Calculated properties

CsLiBrCl (Cmcm)
functional: r2SCAN+rVV10
magnetization M: 0.00 Bohr magnetons per atom